{"compound": "tetragonal CaTiO3", "method": "DFT-HSE06", "calculated smallest valence-to-conduction band separation at the same k-point [eV]": 3.86, "crystal density [g/cm³]": 4.06, "energy relative to competing phases [meV/atom]": 16, "observed": "CaTiO3 (orthorhombic perovskite, Pnma): smallest direct gap 3.5 eV (Gamma-Gamma, approximate); CaTiO3 (orthorhombic, Pnma): density 4.1 g/cm³"}
{"compound": "Cr3O5", "space_group": "C2/m, monoclinic", "method": "r2SCAN+U", "E_f [eV/atom]": -2.14}
{"compound": "NiGaF6", "space_group": "P-1, triclinic", "system": "element: Li", "method": "r2SCAN+U", "average binding energy of interstitial Li [eV/atom]": 6.08, "V_avg for Li intercalation [V]": 6.08, "ΔV/V_0 on Li insertion [%]": 11.5, "lithium atoms accommodated per host formula unit": 1, "decomposition energy after filling with lithium (negative if stable) [meV/atom]": 36}
{"compound": "BiTeCl", "space_group": "Amm2, orthorhombic", "method": "r2SCAN+D4", "crystal density [g/cm³]": 5.34, "energy relative to competing phases [meV/atom]": 235}
{"compound": "Tl2HgCl4", "space_group": "P4/mmm", "method": "DFT-r2SCAN", "electronic contribution to the dielectric constant from r2SCAN": 3.72}
{"compound": "LiHCl2", "space_group": "P63/mmc, hexagonal", "method": "DFT-HSE06", "calculated VBM–CBM gap [eV]": 6.97}
{"compound": "PdPtI4", "space_group": "R32, rhombohedral", "method": "HSE06+D3", "volume per atom [A^3/atom]": 34.4}
{"compound": "LiGaGe2N4", "space_group": "P21", "method": "DFT-r2SCAN", "volume per atom [A^3/atom]": 11.0}
{"compound": "Tl2CoVCl6", "space_group": "Fm-3m", "method": "r2SCAN+U", "calculated smallest valence-to-conduction band separation at the same k-point [eV]": 2.39}
{"compound": "KSeH", "space_group": "P21/m, monoclinic", "method": "DFT-r2SCAN", "total magnetic moment per atom [Bohr magnetons per atom]": 0.00}
{"compound": "KAg3S2", "space_group": "P-3m1", "method": "DFT-HSE06", "E_f [eV/atom]": -0.48}
{"compound": "Ta3Ni3BeB2", "space_group": "P-62m", "method": "DFT-r2SCAN", "volume per atom [A^3/atom]": 11.2}
{"compound": "Eu3(PO4)2", "space_group": "P-3", "method": "r2SCAN+U, with Eu²⁺ and U = 5 eV", "energy position of the first unoccupied 4f state from r²SCAN+U [eV]": 12.7, "top of the occupied 4f states (r2SCAN+U) [eV]": 2.3}
{"compound": "Mg3Mn2TiO6", "space_group": "C2, monoclinic", "method": "r2SCAN+U", "crystal density [g/cm³]": 4.46, "energy relative to competing phases [meV/atom]": 139}
{"compound": "VO2", "space_group": "P6122", "method": "r2SCAN+U", "crystal density [g/cm³]": 1.89, "energy relative to competing phases [meV/atom]": 123, "density of states at the Fermi level [per eV per atom]": 0.14, "observed": "VO2 (P21/c): density 4.68 g/cm³"}
{"compound": "KTaSe3", "space_group": "P21/c, monoclinic", "method": "DFT-r2SCAN", "E_f [eV/atom]": -1.11}
{"compound": "Ba2Mg14Ru3", "space_group": "R-3m, rhombohedral", "method": "DFT-r2SCAN", "volume per atom [A^3/atom]": 22.8}
{"compound": "Rh4Ge3Sb6Te3", "space_group": "R3, rhombohedral", "method": "DFT-HSE06", "calculated smallest valence-to-conduction band separation at the same k-point [eV]": 0.49}
{"compound": "KNiSe2", "space_group": "R-3m, rhombohedral", "method": "r2SCAN+rVV10", "calculated VBM–CBM gap [eV]": 0.00}
{"compound": "ordered Zr0.25Ti0.75Si2", "space_group": "Pmm2, orthorhombic", "method": "DFT-r2SCAN", "crystal density [g/cm³]": 4.29, "energy relative to competing phases [meV/atom]": 8, "atomisation energy per atom [eV/atom]": 5.32, "density of states at the Fermi level [per eV per atom]": 0.21}
{"compound": "V3Sb2", "space_group": "C2/m, monoclinic", "method": "DFT-r2SCAN", "total magnetic moment per atom [Bohr magnetons per atom]": 0.38}
{"compound": "LiMnCl3", "space_group": "P6322, hexagonal", "method": "r2SCAN+U", "volume per atom [A^3/atom]": 19.9}
{"compound": "ScFeCo", "space_group": "Imma, orthorhombic", "method": "DFT-r2SCAN", "largest local moment [Bohr magnetons]": 2.65, "volume magnetization μ_0M [T]": 0.84, "abs(P(E_F)) [%]": 32, "magnetic energy difference ΔE = E_other − E_FM (lowest-energy other order) [meV per magnetic atom]": 110}
{"compound": "NO3Br", "space_group": "P212121, orthorhombic", "method": "r2SCAN+rVV10", "volume per atom [A^3/atom]": 16.6}